Computed values

| Crystal | Symmetry | System | Method | Remark | Core-level Ge 2p binding-energy shift (relative to Ge on La's site at charge +1) [eV] |
|---|---|---|---|---|---|
| hexagonal La2O3 | P-3m1 | Ge on La's site next to a vacancy of La, charge -2, atom: Ge with 4 O at 1.76 to 1.80 Å, part of the defect | PBEsol ΔSCF on r2SCAN geometries | such values missed their lab check | -0.48 |